First-principles data

Within harmonic transition-state theory on r²SCAN+rVV10//rev-vdW-DF2, the reaction N2* → 2 N* on Al-terminated γ-TiAl(110) (remark: the same calculation in rev-vdW-DF2 missed its lab check on barriers; the slab's lower magnetic state isn't used) is found to have a log₁₀ of the forward rate constant k_f (s⁻¹) at 200 °C of 9.3, a log₁₀ of the forward rate constant k_f (s⁻¹) at 300 °C of 10.0, a log₁₀ of the forward rate constant k_f (s⁻¹) at 400 °C of 10.4, a log10(k_rev/s⁻¹) at 300 °C, per site at unit coverages of -18.6 and a log10 γ at 300 °C, γ = reaction probability per gas-surface collision of 0.0.

Within RPBE + dilute-defect thermodynamics with r²SCAN vibrations, Al_Ni in Ni5Al3 in Cmmm (..2/m site of multiplicity 4, lattice parameters b > a) (remark: not checked against measurements) is found to have a log10 c_eq (per lattice site) at 400 °C, stoichiometric composition of -9.4, a log₁₀ of the thermal-equilibrium defect concentration per lattice site at 400 °C for an 0.2 at.% Al excess of -8.3 and a log₁₀ of the thermal-equilibrium defect concentration per lattice site at 400 °C for an 0.2 at.% Ni excess of -10.5.